With r2SCAN+SOC, we obtain for Cd substituting for Al in Nb2Mo2AlC3 [P63/mmc] (16.7% Cd) a density of states N(E) averaged over approximately E$_F$ ± 0.4 eV of 0.416 states/eV per atom.
With optB86b-vdW, we obtain for TaW2SnS8 [Cm] a density of states N(E) averaged over approximately E$_F$ ± 0.4 eV of 0.302 states/eV per atom.
With LDA, we obtain for rock-salt GaTe [Fm-3m] (remark: doubtful) a density of states N(E) averaged over approximately E$_F$ ± 0.4 eV of 0.465 states/eV per atom.
With LDA, we obtain for Sn substituting for Ni in Ni [Fm-3m] (1 in 27) a density of states N(E) averaged over approximately E$_F$ ± 0.4 eV of 1.504 states/eV per atom, a spin polarization ratio near the Fermi energy of -53.64 % and a max. atomic spin moment m$_s$ of 0.637 Bohr magnetons.
Calculations on a neutral tin-on-niobium antisite defect (Sn$_\text{Nb}$) (site 5 of 6) in Nb$_{14}$PtSn [Cmmm] (32-atom cell) with LDA yield a density of states N(E) averaged over approximately E$_F$ ± 0.4 eV of 0.937 states/eV per atom.
With HSE06, we obtain for gallium on the zinc site (Ga$_\text{Zn}$) in Ta$_2$MoZn [P4/mmm] (1 in 8) a density of states N(E) averaged over approximately E$_F$ ± 0.4 eV of 0.309 states/eV per atom.
With r²SCAN, we obtain for a neutral S-on-Se antisite in TiMo3S6Se2 [Pmm2] (24-atom cell) a density of states N(E) averaged over approximately E$_F$ ± 0.4 eV of 0.316 states/eV per atom.
With HSE06, we obtain for B2 CoSi a density of states N(E) averaged over approximately E$_F$ ± 0.4 eV of 0.101 states/eV per atom, a spin polarization ratio near the Fermi energy of 45.95 % and a max. atomic spin moment m$_s$ of 1.076 Bohr magnetons.
Calculations on manganese on the cobalt site (Mn$_\text{Co}$) in Co$_2$AlSi$_2$ [P$\bar{3}$m1] (1 in 12) with r²SCAN yield a density of states N(E) averaged over approximately E$_F$ ± 0.4 eV of 0.429 states/eV per atom.
With optB88-vdW, we obtain for Mg2ZrIr3 [P2/m] a density of states N(E) averaged over approximately E$_F$ ± 0.4 eV of 0.309 states/eV per atom.
With SG4, we obtain for CaLa$_3$Pt$_2$ [Pmc2$_1$] a density of states N(E) averaged over approximately E$_F$ ± 0.4 eV of 0.959 states/eV per atom.
With r2SCAN+D3(BJ)-ATM, we obtain for a neutral In-on-Rh antisite in MgRh2In [P4/mmm] (32-atom cell) a density of states N(E) averaged over approximately E$_F$ ± 0.4 eV of 0.255 states/eV per atom.
Calculations on gray tin (Sn) with rVV10 yield a density of states N(E) averaged over approximately E$_F$ ± 0.4 eV of 0.096 states/eV per atom.
Calculations on Zr4TaNbSi4 [P4/m] with LDA yield a density of states N(E) averaged over approximately E$_F$ ± 0.4 eV of 0.465 states/eV per atom and a Zr$_2$TaSi$_2$–Zr$_2$NbSi$_2$ mixing energy (P4/mbm endmembers as reference) of -0.274 meV atom⁻¹.
With PBEsol, we obtain for a neutral gallium-on-nitrogen antisite defect (Ga$_\text{N}$) in Zr$_4$GaPN$_2$ [P$\bar{6}$m2] (32-atom cell) a density of states N(E) averaged over approximately E$_F$ ± 0.4 eV of 0.294 states/eV per atom.
Calculations on a neutral missing nickel atom (v$_\text{Ni}$) in Ru$_3$CoNi$_2$Al$_6$ [I4/mmm] (24-atom cell) with HSE06 yield a density of states N(E) averaged over approximately E$_F$ ± 0.4 eV of 0.169 states/eV per atom.
With HSE06, we obtain for a neutral boron interstitial (B$_\text{i}$) in Pd$_3$Sb$_2$S$_2$ [I2$_1$3] (28-atom cell) (remark: doubtful: the cells may differ in a second way, such as a distortion that only some of them made, so their differences needn't come from the stated change) a density of states N(E) averaged over approximately E$_F$ ± 0.4 eV of 0.266 states/eV per atom.
Calculations on the neutral actinium self-interstitial (Ac$_\text{i}$) in AcMnOTe$_2$ [C2/m] (30-atom cell) with r2SCAN+rVV10 (remark: not the ground state) yield a density of states N(E) averaged over approximately E$_F$ ± 0.4 eV of 0.206 states/eV per atom, a spin polarization ratio near the Fermi energy of 85.33 %, a total spin moment m$_s$ of the cell of 27 Bohr magnetons and a max. atomic spin moment m$_s$ of 4.155 Bohr magnetons.
With PBEsol, we obtain for scandium on the zirconium site (Sc$_\text{Zr}$) in ZrZn$_3$ [P6$_3$/mmc] (1 in 6) a density of states N(E) averaged over approximately E$_F$ ± 0.4 eV of 0.402 states/eV per atom.
With PBEsol, we obtain for a neutral missing aluminum atom (v$_\text{Al}$) (4-fold site) in Sr$_2$Zn$_4$InAl$_3$ [P$\bar{4}$m2] (30-atom cell) a density of states N(E) averaged over approximately E$_F$ ± 0.4 eV of 0.432 states/eV per atom.
Calculations on Ag$_2$Au$_6$Sn [Immm] with HSE06 yield a density of states N(E) averaged over approximately E$_F$ ± 0.4 eV of 0.232 states/eV per atom and an Ag$_8$Sn–Au$_8$Sn mixing energy (I4/mmm endmembers as reference) of -36.91 meV atom⁻¹.
With BEEF-vdW, we obtain for Rh substituting for Ni in MoNiAl10 [R-3] (1 in 4) a density of states N(E) averaged over approximately E$_F$ ± 0.4 eV of 0.485 states/eV per atom.
With PBEsol, we obtain for a neutral missing molybdenum atom (v$_\text{Mo}$) (site 2 of 2) in Ta$_4$WMo$_3$ [Pmmm] (32-atom cell) a density of states N(E) averaged over approximately E$_F$ ± 0.4 eV of 0.802 states/eV per atom.
Calculations on lead on the aluminum site (Pb$_\text{Al}$) (8-fold site) in RuRh$_2$Al$_3$ [P4/mmm] (1 in 12) with r2SCAN+rVV10+SOC yield a density of states N(E) averaged over approximately E$_F$ ± 0.4 eV of 0.257 states/eV per atom.
Calculations on a neutral copper-on-rhodium antisite defect (Cu$_\text{Rh}$) (8-fold site) in Rh$_3$CuAl$_2$ [P4/mmm] (24-atom cell) with SCAN yield a density of states N(E) averaged over approximately E$_F$ ± 0.4 eV of 0.413 states/eV per atom.
Calculations on F substituting for C in Ti3C2As [P63/mmc] (1 in 16) with LDA yield a density of states N(E) averaged over approximately E$_F$ ± 0.4 eV of 0.437 states/eV per atom.
Calculations on Mg$_2$Pt$_5$Sb [Pbam] with HSE06 yield a density of states N(E) averaged over approximately E$_F$ ± 0.4 eV of 0.288 states/eV per atom.
Calculations on strontium on the barium site (Sr$_\text{Ba}$) in Ba$_2$Ir$_3$O$_9$ [I23] (1 in 4) with BLYP yield a density of states N(E) averaged over approximately E$_F$ ± 0.4 eV of 0.562 states/eV per atom.
With optB86b-vdW, we obtain for antimony on the tin site (Sb$_\text{Sn}$) (site 3 of 3) in Mg$_6$Sn$_5$Bi [C2/m] (1 in 10) a density of states N(E) averaged over approximately E$_F$ ± 0.4 eV of 0.440 states/eV per atom.
With PBEsol, we obtain for titanium on the palladium site (Ti$_\text{Pd}$) in cubic PdSe$_2$ (1 in 8) a density of states N(E) averaged over approximately E$_F$ ± 0.4 eV of 0.632 states/eV per atom.
With LDA, we obtain for a neutral missing carbon atom (v$_\text{C}$) (next to 6 Ti) in Ti$_3$WAl$_2$C$_2$ [P3m1] (32-atom cell) a density of states N(E) averaged over approximately E$_F$ ± 0.4 eV of 0.503 states/eV per atom.
With HSE06, we obtain for a neutral missing carbon atom (v$_\text{C}$) in Zr$_3$AlC [Cmcm] (30-atom cell) a density of states N(E) averaged over approximately E$_F$ ± 0.4 eV of 0.531 states/eV per atom.